interstitial H in amorphous In2O3 (in cells of 150 atoms), sample #3, 150 atoms by HISS + transition-state theory with r²SCAN prefactors (remark: a learned potential made the glass; the activation energy is too high, to judge by measurements on In-Ga-Zn oxides) -> log10 D (cm²/s) at 100 °C, q = +1 -18.5, log10 D (cm²/s) at 200 °C, q = +1 -15.1, log10 D (cm²/s) at 300 °C, q = +1 -13.0, log10 D (cm²/s) at 400 °C, q = +1 -11.5
an O vacancy in amorphous InGaZnO4 of low density (4.75 g/cm³), 168-atom sample no. 8 by HSE06 + transition-state theory with r²SCAN prefactors (remark: a learned potential made the glass; not checked against measurements; corrected for the glass's own relaxation; a lower path may be missing) -> log10 D (cm²/s) at 100 °C, q = +2 -20.9, log10 D (cm²/s) at 200 °C, q = +2 -17.0, log10 D (cm²/s) at 300 °C, q = +2 -14.5, log10 D (cm²/s) at 400 °C, q = +2 -12.7
interstitial H in amorphous Sn-Zn-O with an Sn/Zn atomic ratio of 1/2, sample #5, 154 atoms by HISS + transition-state theory with r²SCAN prefactors (remark: a learned potential made the glass; the activation energy is too high, to judge by measurements on In-Ga-Zn oxides) -> log10 defect diffusivity (cm²/s), 100 °C, E<sub>F</sub> at conduction band minimum, trapping at q = -1 -22.7, log10 defect diffusivity (cm²/s), 200 °C, E<sub>F</sub> at conduction band minimum, trapping at q = -1 -18.1, log10 defect diffusivity (cm²/s), 300 °C, E<sub>F</sub> at conduction band minimum, trapping at q = -1 -15.1, log10 defect diffusivity (cm²/s), 400 °C, E<sub>F</sub> at conduction band minimum, trapping at q = -1 -13.0
interstitial H in amorphous Ga-Zn-O with an Ga/Zn atomic ratio of 1/2, sample #6, 156 atoms by HSE06 + transition-state theory with r²SCAN prefactors (remark: a learned potential made the glass; the activation energy is too high, to judge by measurements) -> log10 defect diffusivity (cm²/s), 100 °C, E<sub>F</sub> at conduction band minimum, trapping at q = -1 -15.2, log10 defect diffusivity (cm²/s), 200 °C, E<sub>F</sub> at conduction band minimum, trapping at q = -1 -12.3, log10 defect diffusivity (cm²/s), 300 °C, E<sub>F</sub> at conduction band minimum, trapping at q = -1 -10.4, log10 defect diffusivity (cm²/s), 400 °C, E<sub>F</sub> at conduction band minimum, trapping at q = -1 -9.1
interstitial H in amorphous In-Si-O with an In/Si atomic ratio of 5/1, sample #1, 155 atoms by HSE06 (relaxed in HSE06) + transition-state theory with r²SCAN prefactors (remark: a learned potential made the glass; the activation energy is too high, to judge by measurements on In-Ga-Zn oxides) -> log10 D (cm²/s) at 100 °C, q = +1 -17.2, log10 D (cm²/s) at 200 °C, q = +1 -14.0, log10 D (cm²/s) at 300 °C, q = +1 -11.9, log10 D (cm²/s) at 400 °C, q = +1 -10.5
interstitial H in amorphous In-Sn-O with an In/Sn atomic ratio of 5/1, sample #3, 155 atoms by HSE06 + transition-state theory with r²SCAN prefactors (remark: a learned potential made the glass; the activation energy is too high, to judge by measurements on In-Ga-Zn oxides) -> log10 D (cm²/s) at 100 °C, q = +1 -19.2, log10 D (cm²/s) at 200 °C, q = +1 -15.2, log10 D (cm²/s) at 300 °C, q = +1 -12.7, log10 D (cm²/s) at 400 °C, q = +1 -10.9
interstitial H in amorphous In-Si-Zn oxide (In:Si:Zn = 3:1:2), 145-atom sample no. 6 by HSE06 + transition-state theory with r²SCAN prefactors (remark: a learned potential made the glass; the activation energy is too high, to judge by measurements on In-Ga-Zn oxides) -> log10 D (cm²/s) at 100 °C, q = +1 -16.1, log10 D (cm²/s) at 200 °C, q = +1 -13.1, log10 D (cm²/s) at 300 °C, q = +1 -11.2, log10 D (cm²/s) at 400 °C, q = +1 -9.8
oxygen vacancy in 1:2:1 amorphous In-Ga-Zn oxide (In:Ga:Zn cation ratio), sample #3, 171 atoms by HISS + transition-state theory with r²SCAN prefactors (remark: a learned potential made the glass; not checked against measurements; corrected for the glass's own relaxation) -> log10 defect diffusivity (cm²/s), 100 °C, E<sub>F</sub> at conduction band minimum, trapping at q = 0 -30.0, log10 defect diffusivity (cm²/s), 200 °C, E<sub>F</sub> at conduction band minimum, trapping at q = 0 -24.2, log10 defect diffusivity (cm²/s), 300 °C, E<sub>F</sub> at conduction band minimum, trapping at q = 0 -20.5, log10 defect diffusivity (cm²/s), 400 °C, E<sub>F</sub> at conduction band minimum, trapping at q = 0 -17.9
interstitial H in amorphous Ga-Zn-O with an Ga/Zn atomic ratio of 1/1, sample #7, 162 atoms by HSE06 + transition-state theory with r²SCAN prefactors (remark: a learned potential made the glass; the activation energy is too high, to judge by measurements) -> log10 D (cm²/s) at 100 °C, q = +1 -17.3, log10 D (cm²/s) at 200 °C, q = +1 -14.1, log10 D (cm²/s) at 300 °C, q = +1 -12.0, log10 D (cm²/s) at 400 °C, q = +1 -10.6
interstitial H in amorphous SnO2, 156-atom sample no. 4 by HSE06 + transition-state theory with r²SCAN prefactors (remark: a learned potential made the glass; the activation energy is too high, to judge by measurements on In-Ga-Zn oxides) -> log10 D (cm²/s) at 100 °C, q = +1 -18.0, log10 D (cm²/s) at 200 °C, q = +1 -14.7, log10 D (cm²/s) at 300 °C, q = +1 -12.4, log10 D (cm²/s) at 400 °C, q = +1 -10.8
H interstitial in amorphous In-Sn-Zn-O (In:Sn:Zn = 1:1:1), mean across samples by r²SCAN + transition-state theory (remark: a learned potential made the glass; the activation energy is too high, to judge by measurements on In-Ga-Zn oxides) -> log10 D (cm²/s) at 100 °C, q = +1 -18.6, log10 D (cm²/s) at 200 °C, q = +1 -15.1, log10 D (cm²/s) at 300 °C, q = +1 -12.8, log10 D (cm²/s) at 400 °C, q = +1 -11.2
an O vacancy in amorphous Ga-Zn oxide (Ga:Zn = 1:5), 150-atom sample no. 6 by r²SCAN + transition-state theory (remark: a learned potential made the glass; not checked against measurements; corrected for the glass's own relaxation) -> log10 defect diffusivity (cm²/s), 100 °C, E<sub>F</sub> at conduction band minimum, trapping at q = 0 -20.7, log10 defect diffusivity (cm²/s), 200 °C, E<sub>F</sub> at conduction band minimum, trapping at q = 0 -16.1, log10 defect diffusivity (cm²/s), 300 °C, E<sub>F</sub> at conduction band minimum, trapping at q = 0 -13.1, log10 defect diffusivity (cm²/s), 400 °C, E<sub>F</sub> at conduction band minimum, trapping at q = 0 -11.2